Computed values

## porous OSG low-k dielectric (SiCOH) with Si:CH3 = 3:2 (represented by Si27C18O45H54), reaction Si-O + CH3OH → Si-OCH3 + H-O of one molecule with one Si-O bond, one representative site, d(Si–O) = 1.61 Å, ∠Si–O–Si = 143°, attacked Si bound to 4 O, leaving O to 2 Si
PBE0-D3(BJ) on r2SCAN+rVV10 geometries results
remark: not checked against measurements; the glass is a bond-switching model
relative energy ΔE of the reactant complex (free gas + empty glass = 0): -0.49 eV